DFT results

At the r2SCAN+rVV10 level, OsICl6 [#12] shows a density of states effective mass for electrons of 2.9 m0, an effective DOS Nc (T = 300 K) of 1.2e+20 cm⁻³, an energy of the next same-spin conduction band above the lowest conduction band of 0.31 eV, a hole effective mass mh* of 1.4 m0, a valence band DOS mass of 1.4 m0 and a VB effective density of states at 300 K of 4e+19 cm⁻³.
At the r2SCAN+rVV10 level, AgIn2Te4 [I-4] shows an average Ag Bader charge of 0.11 e, an average In Bader charge of 0.78 e and an average Te Bader charge of -0.41 e.